When rhombohedral calcium orthovanadate in R$\bar{3}$m, rhombohedral is calculated with r2SCAN+U, the net magnetic moment μ is 0.00 μB per atom.
We ran r²SCAN on monoclinic CmBO$_3$ in P2$_1$/m, monoclinic and found that its largest atomic magnetic moment is 6.42 μ_B, its μ$_{0M}$ is 0.00 T and its magnetic energy difference ΔE = E$_{other}$ − E$_{FM}$ (lowest-energy other order) is -5 meV per magnetic atom.